Simulation summary

Calculations on GaV4Ge in #123 with SevenNet-l3i5 (machine-learned potential) yield a V/N of 13.9 Å3/atom.